rhombohedral ruthenium nickel silicide RuNiSi$_4$ (R$\bar{3}$m, no. 166) (at p = 2.5 GPa) was studied in PET-OMat-S (machine-learned potential), where its volume equals 14.1 Å^3/atom.